Relaxed structures from a DFT study of the reaction Al(CH3)3* → Al(CH3)2* + CH3* on Al-terminated Al3Ta(110) precovered with 8.6 CH3O per nm²

They can include metastable forms and reference structures, such as a clean host or a free molecule. Learned potentials proposed many of the starting structures, and made any amorphous part.

A slab (Al66C12H36O12Ta18), relaxed in rev-vdW-DF2 with the first 48 atoms held:
144
Lattice="10.8783 0 0 -2.7196 12.8247 0 0 0 25" pbc="T T F"
Al 1.36 2.138 6
Al 4.079 2.138 6
Al 6.799 2.138 6
Al 9.518 2.138 6
Al -1.36 6.412 6
Al 1.36 6.412 6
Al 4.079 6.412 6
Al 6.799 6.412 6
Al -1.36 10.687 6
Al 1.36 10.687 6
Al 4.079 10.687 6
Al 6.799 10.687 6
Al 0 0 7.36
Ta 2.72 0 7.36
Al 5.439 0 7.36
Ta 8.159 0 7.36
Ta 0 4.275 7.36
Al 2.72 4.275 7.36
Ta 5.439 4.275 7.36
Al 8.159 4.275 7.36
Al 0 8.55 7.36
Ta 2.72 8.55 7.36
Al 5.439 8.55 7.36
Ta 8.159 8.55 7.36
Al 1.36 2.138 8.72
Al 4.079 2.138 8.72
Al 6.799 2.138 8.72
Al 9.518 2.138 8.72
Al -1.36 6.412 8.72
Al 1.36 6.412 8.72
Al 4.079 6.412 8.72
Al 6.799 6.412 8.72
Al -1.36 10.687 8.72
Al 1.36 10.687 8.72
Al 4.079 10.687 8.72
Al 6.799 10.687 8.72
Ta 0 0 10.079
Al 2.72 0 10.079
Ta 5.439 0 10.079
Al 8.159 0 10.079
Al 0 4.275 10.079
Ta 2.72 4.275 10.079
Al 5.439 4.275 10.079
Ta 8.159 4.275 10.079
Ta 0 8.55 10.079
Al 2.72 8.55 10.079
Ta 5.439 8.55 10.079
Al 8.159 8.55 10.079
Al 6.805 2.111 11.379
Al 1.338 2.153 11.393
Al 4.066 2.154 11.396
Al 4.068 6.406 11.411
Al 6.812 6.417 11.38
Al 6.781 10.692 11.436
Al 9.495 2.107 11.52
Al -1.357 6.402 11.509
Al -1.348 10.723 11.505
Al 4.067 10.671 11.472
Al 1.354 6.368 11.599
Al 1.354 10.71 11.599
Ta -0.061 4.178 12.718
Ta 8.19 8.63 12.71
Ta 5.39 12.774 12.726
Ta 2.688 0.08 12.753
Ta 5.471 4.288 12.76
Al 8.156 4.252 12.834
Ta 2.73 8.536 12.832
Al 5.432 0.009 12.924
Al 10.834 0.057 12.879
Al 2.681 4.309 12.923
Al 0.01 8.456 12.893
Al 5.472 8.569 12.926
Al 4.059 2.155 14.017
Al 6.757 2.18 13.97
Al 6.923 6.482 13.993
Al 1.307 2.183 14.075
Al 4.24 6.356 14.053
Al 3.983 10.719 14.245
Al 6.824 10.752 14.223
Al -1.087 6.155 14.351
Al -1.347 10.244 14.562
O -0.078 11.662 14.599
O 8.331 1.668 14.907
Al 9.756 3.036 15.009
Al 1.91 7.082 15.016
Al 1.586 9.681 15.146
O 8.169 6.382 15.398
O 5.429 10.349 15.452
O 8.135 10.903 15.626
O 0.366 2.036 15.735
O 3.292 6.027 15.68
O 0.284 6.449 15.652
O 2.693 11.02 15.713
C -0.11 12.373 15.843
H 1.675 0.117 15.9
H 3.456 0.248 15.877
O -0.175 9.593 15.894
H 5.072 12.779 15.943
H 4.778 8.472 16.086
C 8.161 0.961 16.16
H 2.845 4.059 16.209
H 6.523 8.803 16.301
O 2.093 8.364 16.409
C 5.515 9.243 16.36
O 9.199 3.744 16.527
H 4.538 4.564 16.451
C 3.49 4.893 16.53
H 5.487 0.002 16.744
H 9.14 0.888 16.652
H 7.172 5.042 16.661
C 7.607 6.051 16.681
H -0.05 11.672 16.691
H 7.459 1.498 16.817
H 0.547 4.743 16.812
C 0.358 5.814 16.94
H 6.815 6.784 16.916
H -1.628 8.488 16.874
C 2.849 11.744 16.935
H 2.007 1.987 17.017
C 7.894 11.22 17
C 0.908 2.068 17.056
C -0.657 8.97 17.079
H 6.936 11.748 17.091
H 0.044 8.21 17.424
H 5.327 9.591 17.39
H 3.838 11.534 17.375
H -2.183 11.856 17.401
H -0.585 5.944 17.481
H 8.373 6.098 17.464
H 1.17 6.264 17.527
H 0.648 3.004 17.568
H 3.258 5.161 17.574
H 7.839 10.301 17.604
H 0.516 1.23 17.657
C 2.63 8.35 17.72
H 2.068 11.453 17.655
H 3.385 7.552 17.811
C 8.973 3.466 17.87
H 3.115 9.309 17.948
H -0.789 9.724 17.876
H 7.897 3.548 18.129
H 9.298 2.454 18.181
H 9.512 4.184 18.527
H 1.843 8.18 18.48
